## C4H20Cl6Ir2O6 in No. 2, (001)-plane biaxial strain: -0.8%
rVV10 results
strain energy: 0.156 meV/atom
mean in-plane stress (negative in compression): -0.223 GPa

## C18H8N4O2 in No. 14, external pressure of 4 GPa
DSH results
calculated bandgap: 2.3 eV

## Bi3Se3O2 in No. 139
r2SCAN+D3(BJ) results
reciprocal of the direction-averaged inverse hole effective mass: 0.789 m_0

## C8H12 in No. 15, external pressure of 6 GPa
r2SCAN+D3(BJ) results
calculated lowest direct bandgap: 6.339 eV

## TiMgN2 in No. 62
SG4 results
remark: doubtful: it includes the strain energy of another functional's geometry
E_f: -1.3 eV/atom

## ZnSn2O5 in C2/c
GW (G₀W₀@r2SCAN) results
calculated bandgap: 3.1 eV

## Sc2Mg2O5 in No. 194, -4.5% axial strain in the [1-100] direction
r2SCANh results
calculated bandgap: 4.2 eV

## Ni2LaGe in No. 63, (001)-plane biaxial strain: +0.8%
r²SCAN results
largest Ge–ligand distance in the first coordination shell: 2.478 Å
relative change in the (001) interplanar spacing: -0.868 %

## half-Heusler CoTiAs
DFT-LDA results
Voigt–Reuss–Hill shear modulus: 102.0 GPa
E_VRH: 260.4 GPa
C11: 324.2 GPa
C12: 129.2 GPa
C44: 105.1 GPa

## Ag7Cu2Co5 in No. 123
MACE-MPA-0 (machine-learned potential) results
Voigt–Reuss–Hill shear modulus: 46.68 GPa
E_VRH: 123.8 GPa
C11: 223.6 GPa
C12: 58.92 GPa
C13: 92.22 GPa
C33: 143.0 GPa

## PtFe2Cr in No. 119
SevenNet-l3i5 (machine-learned potential) results
mean atomic volume: 13 A^3/atom

## Ag5SbO4Se in No. 129
r²SCAN results
mean atomic volume: 17 A^3/atom